Calculated properties

Task: estimate the HSE06 (partly with r2SCAN force constants) + T-matrix and Boltzmann transport result for Ga-site Na (NaGa) in beta-Ga$_2$O$_3$ (octahedral Ga site, neutral, 1e20 defects/cm³, axes b < c < a) (remark: the same calculation in r2SCAN missed its lab check; rough, as an atom is too loosely held to be harmonic).
Answer: lattice thermal conductivity κ$_{lat}$ in the [100] direction at 300 K 7.59 W/mK, κ$_L$ along b at 300 K 12.5 W/mK and lattice thermal conductivity perpendicular to the ab plane at 300 K 9.76 W/mK

Task: estimate the HSE06 on r2SCAN geometries result for a Ga atom (neighbours O at 1.87, 1.87 and 1.89 Å; nearest metal In at 2.95 Å; 1.66 Å from the defect) with the most spin in its sphere at an O vacancy holding one H (charge 0; as H on metal; the missing O was bonded to 1 In and 2 Ga; nearest metals Ga at 1.7 Å, In at 1.9 Å, Ga at 2.3 Å, Ga at 3.3 Å and In at 3.4 Å) in amorphous indium-gallium oxide (1:5 In:Ga) (remark: not checked against measurements; a learned potential made the glass; this method's Ga and In couplings were 30 to 70% too small in two measured radicals; the isotropic part lacks core polarization; this form is never the stable one in HSE06).
Answer: Ga-69 isotropic HFCC 2999 MHz, smallest-magnitude principal value of the ⁶⁹Ga hyperfine tensor 2927 MHz, ⁶⁹Ga hyperfine tensor eigenvalue of second-largest magnitude 2930 MHz and gallium-69 principal hyperfine parameter A of largest magnitude 3139 MHz

Task: estimate the r²SCAN result for an O atom (bonded to 2 Ga and 1 Zn; 2.86 Å from the defect) at an O vacancy with one H 2.9 Å away (charge -1; as H on metal; the missing O was bonded to 3 Ga; the metals nearest to the vacant site are Ga at 1.6 Å, Ga at 1.6 Å, Ga at 2.1 Å, Ga at 3.4 Å and Ga at 3.4 Å) in amorphous Ga-Zn oxide (Ga:Zn = 5:1) (remark: such values missed their lab check; a learned potential made the glass; metals trap two of the electrons).
Answer: ¹⁷O QCC (C_Q) 5.59 MHz and η (EFG) 0.39

Task: estimate the LAK on r2SCAN geometries result for an O atom (bonded to 4 In; 3.72 Å from the defect) at two interstitial H from a split H2 (charge 0; as one H on metal and a hydroxyl; the metals nearest to either H are Zn at 1.6 Å, Zn at 1.7 Å, In at 2.6 Å, Zn at 2.6 Å and In at 2.6 Å) in amorphous indium-zinc oxide (2:1 In:Zn) (remark: such values missed their lab check; a learned potential made the glass).
Answer: ¹⁷O QCC (C_Q) -1.27 MHz

Q: What does r2SCAN with half a core hole give for an O atom (neighbours Zn at 1.90 Å (which has 4 O), Ga at 2.06 Å (5 O), In at 2.15 Å (6 O), In at 2.33 Å (6 O)) in a-InGaZnO (In:Ga:Zn = 2:3:1) (defect-free, quenched sample 6, rearranged to a lower form, 1 eV broadening, energy scale calibrated to ZnO's measured peak) (remark: such values missed their lab check; a learned potential made the glass)?
A: The E$_{onset}$ (O K-edge, σ = 0.25 Mb) is 532.00 eV, the centroid energy of the O K-edge absorption spectrum between 528 and 548 eV is 538.21 eV, the energy of the 1st of 3 peaks in the oxygen K-edge X-ray absorption spectrum is 534.0 eV, the position of the 2nd of 3 oxygen K-edge absorption peaks is 538.4 eV and the O K-edge XANES peak position (peak 3 of 3) is 542.8 eV.

Q: What does HSE06 ΔSCF on r2SCAN+rVV10 geometries give for a surface Hf atom (bonded to 5 O and F, and to Ru of the adsorbate; 3.3 Å below the adsorbate-free surface's top heavy atom) beside intact adsorbed RuCp2 on a-HfO$_2$ (6.7 F/nm²) (coverage 0.84 per nm²) (remark: its lab check passed, but had no case like this; one small patch, and a learned potential made the glass; the surface is metastable, as it has a lower form; its calibration, in a metal, may not carry over; less sure for a transition metal in a compound)?
A: The Hf 4f7/2 core-level binding energy (CLBE, from the surface's pre-adsorption vacuum level, aligned to one measured peak) is 22.63 eV.

Task: estimate the optB88-vdW//rev-vdW-DF2 result for the reaction Ru(PhEt)(chd)* → Ru(PhEt)* + chd* on Ru(10-15) precovered with 5.9 NH per nm² (1.69 nm² cell, PhEt: ethylbenzene, chd: 1,3-cyclohexadiene) (remark: the same calculation in rev-vdW-DF2 missed its lab check on clean surfaces' barriers; a bond is so stretched that an adsorbate may be little more than its pieces; the layer rearranges into a higher form than its reference, and a lower one may exist; an adsorbate's ring lies on the surface, and has nearly left its metal; it may split as it lands; the search may have missed a lower arrangement of the layer; no saddle, as the path falls straight to the products; the top lies below the separated reactants or products).
Answer: activation energy along the proposed path, from the adsorbed reactant -0.07 eV

Task: estimate the r2SCAN+rVV10 on rescaled rev-vdW-DF2 geometries result for inward diffusion of N at the Si-terminated C49-TiSi2(021) surface (axes a < c < b, 1.2 N atoms/nm², from its most stable site up to 2.37 Å deep to that 2.37 to 4.73 Å deep) (remark: not checked against measurements; the real surface would probably be partly covered by its own adatoms).
Answer: effective barrier for the overall process, ZPE not included 1.68 eV

Task: estimate the r²SCAN result for a freestanding 1.17-nm-thick (001)-oriented thin film of TaAs in I4$_1$md (8 atomic layers, unlike faces with the top one Ta-terminated, with 8.4 H atoms/nm² adsorbed in an ordered layer on the top face, 300 K, current along the less conductive in-plane <100> axis, by projection on atomic spheres).
Answer: ballistic conductance fraction on the H adatoms 0.2 %, G$_{layer}$/G$_{total}$ (ballistic, layer 1 from the top, Ta) 31.7 %, G$_{layer}$/G$_{total}$ (ballistic, layer 2 from the top, As) 3.5 %, G$_{layer}$/G$_{total}$ (ballistic, layer 3 from the top, Ta) 18.0 %, G$_{layer}$/G$_{total}$ (ballistic, layer 4 from the top, As) 2.9 % and G$_{layer}$/G$_{total}$ (ballistic, layer 5 from the top, Ta) 17.8 %

Q: What does DD-PBE0 on HSE06 geometries give for Si-site vanadium paired with C-site P in 4H-SiC (4H polytype, charge 0, spin 1, on the quasi-cubic site of C and the quasi-cubic site of Si, about C3v symmetry, nucleus: V with 4 C at 1.99 to 2.47 Å and 1 P at 2.28 Å, part of the defect and with the most spin)?
A: The local spin population from Voronoi analysis is 1.694 electrons.

Task: estimate the HSE06-D3//r2SCAN+rVV10 result for SiBr$_4$ adsorbed on H-terminated Si(111), with one H on each top Si atom (coverage 0.87 per nm², intact) (remark: not checked against measurements).
Answer: adsorption energy, defined as E(adsorbate/surface) − E(surface) − E(free adsorbate) -0.54 eV

Q: What does DFT-LDA give for Ca-doped polar orthorhombic (Pca2_1) Hf$_{0.5}$Zr$_{0.5}$O$_2$ with Ca on 3.12% of cation sites, compensating vacancies on 1.56% and uncompensated vacancies on 1.56% of the O sites (stress-free, one quasi-random Zr16Hf15CaO62 cell) (remark: not checked against measurements)?
A: The B$_H$ is 228 GPa and the Hill shear modulus, G$_H$ is 105 GPa.

Q: What does B3LYP-D4/C-PCM give for the third activated complex of the reaction in which HF splits the silicon–oxygen bond of Si(OH)$_2$F-OSiH$_3$ (a cluster mimicking SiO$_2$) in aqueous solution (2 further explicit waters, etchant at 1 mol/L, associative path; at this point: Si-O breaks)?
A: The Si–O distance to the leaving group is 2.236 angstrom and the magnitude of the imaginary frequency ν‡ is 134 cm⁻¹.

Q: What does rev-vdW-DF2 give for the CH$_2$CHCHC* → CHCHCHC* + H* step on the (001) face of Al/Cu-terminated η2-CuAl, indexed with b < c < a (remark: not checked against measurements)?
A: The ΔE$_{rxn}$ (species adsorbed separately) is 0.41 eV.

Q: What does DD-PBE0 on HSE06 geometries give for a C self-interstitial paired with a substitutional Ge impurity (C$_{\mathrm{i}}$–Ge$_{\mathrm{C}}$) in C in Fd$\bar{3}$m (charge -1, spin 1/2, about Cs symmetry)?
A: The total spin population on the C atoms is 1.00 electrons and the total spin population on the Ge atoms is 0.00 electrons.

Task: estimate the harmonic transition-state theory on r2SCAN+rVV10//rev-vdW-DF2 result for the elementary step SiH$_2$Cl$_2$* → SiH$_2$Cl* + Cl* on the Ni/Si-terminated NiSi(111) surface precovered by 1.9 Me-amd nm⁻² (1.54 nm² cell, Me-amd: N,N'-dimethylacetamidinate) (remark: the same calculation in rev-vdW-DF2 missed its lab check on clean surfaces' barriers; the layer rearranges into a higher form than its reference, and a lower one may exist; the search may have missed a lower arrangement of the layer; getting through the layer probably has a higher barrier; an earlier saddle may be higher).
Answer: log10 k$_b$ (s⁻¹ per site, unit coverages) at 300 °C 4.5

Task: estimate the r2SCAN on HSE06 geometries result for Al-site Ga paired with Al-site C (GaAl–CAl) in alpha-Al$_2$O$_3$ in R$\bar{3}$c (charge +3, spin 1, about C1 symmetry, nucleus: C with 3 O at 1.29 to 1.30 Å, part of the defect, 2.85 Å from the atom with the most spin) (remark: in a test radical the isotropic part was over 25% off the all-electron value).
Answer: A$_{iso}$(¹³C) 0.03 MHz and axial component b of the carbon-13 hyperfine tensor (A∥ = a + 2b) 0.51 MHz

Q: What does r2SCAN + T-matrix and Boltzmann transport give for Zn-site Co (CoZn) in GaInZnO$_4$ in R3m (ordered model, neutral, 3 unpaired electrons, 1e20 defects/cm³, 300 K, relaxation-time approximation) (remark: this method missed its lab check; leaves out scattering by the defect's spin or reorientation; the real, disordered material conducts heat much less well)?
A: The frequency below which phonons carry 50% of the heat is 1.8 THz and the MFP at the 50% point of the phonon thermal conductivity accumulation function is 160 nm.

Task: estimate the r2SCAN+rVV10 result for a coherent, periodic (001) multilayer of perovskite-phase BaTiO$_3$ and BaZrO$_3$ (3 and 1 cation planes in turn, stress-free) (remark: not checked against measurements).
Answer: total energy minus the combined energy of 0.75 BaTiO$_3$ and 0.25 BaZrO$_3$, each in the perovskite structure 32.3 meV per formula unit

Task: estimate the ωB97M-V/C-PCM//B3LYP-D4 result for aqueous OH⁻-mediated cleavage of Si-B in SiF$_3$-BH$_3$⁻, a cluster mimicking B-doped silicon (3 further explicit waters, etchant at 1 mol/L, associative path) (remark: this method missed its lab check; in ωB97M-V/SMD it lies below a neighboring minimum, so is no barrier from that side; continuum solvation is poor at so high a charge).
Answer: G$_{rel}$ of the 4th TS (Si–B bond-breaking step, 25 °C, separated reactants as reference) 4.6 kJ/mol

Task: estimate the r²SCAN result for a Ga atom (bonded to 4 O; 3.88 Å from the defect) at interstitial H (charge -1; as a hydroxyl; nearest metals Ga at 2.4 Å, Zn at 2.6 Å, Zn at 2.7 Å, Zn at 3.1 Å and Ga at 3.2 Å) in amorphous gallium-zinc oxide (2:1 Ga:Zn) (remark: not checked against measurements; a learned potential made the glass; metals trap two of the electrons; without the cell's charged background, about 0.2 eV higher per unit of positive charge; with the core hole its sign may differ).
Answer: initial-state Ga 1s core-level binding energy shift relative to the Ga average in the defect-free film -0.12 eV and initial-state ΔBE(Ga 1s) vs. the same atom without the defect 0.04 eV

Q: What does RPBE//rev-vdW-DF2 give for N(CH3)2 adsorbed on Pt(111) (remark: the same calculation in rev-vdW-DF2 missed its lab check)?
A: The ΔE$_f$ (vs. CH$_4$(g), NH$_3$(g), H$_2$(g)) is 2.89 eV.

Task: estimate the r²SCAN result for the (110) surface of AlN in F-43m (18.5 Å slab, relaxed in the 1×1 cell, cut between atomic planes 1.54 Å apart, with Al and N outermost on both sides, for the N atom 1.52 Å below the outermost atom).
Answer: z − z$_{bulk}$ (z along the outward surface normal) 0.01 angstrom, magnitude of the lateral shift from the unrelaxed bulk position 0.01 angstrom, net Bader charge -2.41 e and minimum N-Al distance 1.86 angstrom

Task: estimate the PBE0-D3(BJ)/SMD//B3LYP-D4 result for F⁻-induced rupture of the Si–Si bond in the model silicon cluster SiH(SiH$_3$)(OH)-SiH$_3$ in water with NH$_4$⁺ present (3 further explicit waters, etchant at 1 mol/L, its parts already together, associative path) (remark: this method missed its lab check).
Answer: free energy of activation ΔG$_{act}$ (25 °C, max. rise from reactants or any prior minimum) 62.2 kJ/mol and log₁₀(k$_{TST}$/s⁻¹) per bond (25 °C, [preassociated etchant] = 1 M) 1.9

Task: estimate the binary-encounter-Bethe (BEB) theory on G0W0 levels//ωB97X-D3(BJ) result for gaseous CHF2OCH3 (name: difluoromethyl methyl ether) (remark: not checked against measurements).
Answer: Maxwell-averaged electron ionisation rate coefficient ⟨σv⟩ at T$_e$ = 2 eV 4.5e-17 m³/s, Maxwell-averaged electron ionisation rate coefficient ⟨σv⟩ at T$_e$ = 3 eV 5.9e-16 m³/s, Maxwell-averaged electron ionisation rate coefficient ⟨σv⟩ at T$_e$ = 5 eV 5.7e-15 m³/s and Maxwell-averaged electron ionisation rate coefficient ⟨σv⟩ at T$_e$ = 10 eV 4.1e-14 m³/s

Task: estimate the r²SCAN result for an O atom (bonded to 1 In and 2 Ga; 2.62 Å from the defect) at an O vacancy with one H 3.7 Å away (charge -1; as H on metal; the missing O was bonded to 4 In; the metals nearest to the vacant site are Ga at 1.7 Å, In at 1.7 Å, In at 1.8 Å, In at 3.2 Å and Zn at 3.6 Å) in a-InGaZnO (In:Ga:Zn = 4:1:1) (remark: not checked against measurements; a learned potential made the glass; it may ionize in a larger cell; metals trap two of the electrons, and in HSE06 such forms are almost never as stable as charge +1; without the cell's charged background, about 0.2 eV higher per unit of positive charge; with the core hole its sign may differ).
Answer: initial-state O 1s core-level binding energy shift relative to the O average in the defect-free film -0.28 eV and initial-state ΔBE(O 1s) vs. the same atom without the defect 0.05 eV

Q: What does LAK on r2SCAN geometries give for a Zn atom (neighbours O at 1.95, 1.95 and 2.03 Å; H at 1.66 Å; nearest metal Ga at 2.90 Å; 1.66 Å from the defect) at an O vacancy holding two H (charge 0; as two H on metals; the missing O was bonded to 1 In and 2 Zn; nearest metals Zn at 2.0 Å, In at 2.0 Å, Zn at 2.3 Å, In at 3.2 Å and Ga at 3.5 Å) in a-InGaZnO (In:Ga:Zn = 3:1:2) (remark: such values missed their lab check; a learned potential made the glass)?
A: The ⁶⁷Zn NMR quadrupolar coupling parameter C_Q is 10.9 MHz and the η (EFG) is 0.67.

Q: What does RPBE give for Mo at the Ir/TiN coincidence phase boundary with (111) planes facing each other and Ti-terminated TiN (one solute atom per 1.02 nm², matched at 16:13 surface cells, rotated by 13.9°, TiN strained by 0.8% and 0.8%) (remark: the same calculation in r2SCAN missed its lab check; an idealized interface, with no sites tried inside the TiN; the conductor would break within itself first)?
A: The solute-induced change in the work of separation per solute atom in the Rice-Wang model, solute on the Ir side after fracture (negative = embrittling) is -0.42 eV.

Task: estimate the transition-state theory on rev-vdW-DF2 with r2SCAN+rVV10's prefactor result for an isolated Ni atom on TiN(111) capped with a complete layer of O on the lattice sites of the next N layer (remark: the same calculation in r2SCAN+rVV10 missed its lab check on barriers; an idealized termination).
Answer: hop frequency per pathway in the easiest direction at 25 °C 82000 s⁻¹, hop frequency per pathway in the easiest direction at 100 °C 3e+06 s⁻¹, hop frequency per pathway in the easiest direction at 250 °C 1.9e+08 s⁻¹ and hop frequency per pathway in the easiest direction at 400 °C 1.8e+09 s⁻¹

Q: What does rev-vdW-DF2//r2SCAN+rVV10 give for the reaction La* + Cl* + NH3(g) → La(NH2)* + HCl(g) at a top La atom (originally bonded to 8 Cl) on LaCl3(10-10) (1.96 nm² cell) (remark: not checked against measurements)?
A: The reaction energy ΔE for taking up the ligand is 1.19 eV.

Q: What does PBE0-D3(BJ)//ωB97X-D3(BJ) give for the gas-phase dissociative ionization e⁻ + InCl2(iPr-amd) → InCl2⁺ + iPr-amd + 2 e⁻ (iPr-amd: N,N'-diisopropylacetamidinato) (remark: not checked against measurements)?
A: The thermochemical threshold at 0 K is 11.67 eV.

Task: estimate the DFT-LDA result for polar orthorhombic (Pca21) Hf0.5Zr0.5O2 with Ho on 18.8% of the cation sites and compensating vacancies on 4.69% of the O sites (stress-free, one quasi-random Hf13Zr13Ho6O61 cell, single domain, axis 1 the long one and 3 along the polarization as counted from fluorite) (remark: not checked against measurements; the polar phase is strongly distorted; a more distorted form of the stress-free polar phase is lower).
Answer: piezoelectric coefficient d$_{31}$ 15.0 pm/V, piezoelectric coefficient d$_{32}$ -2.4 pm/V, piezoelectric coefficient d$_{15}$ 9.5 pm/V and piezoelectric coefficient d$_{24}$ 16.0 pm/V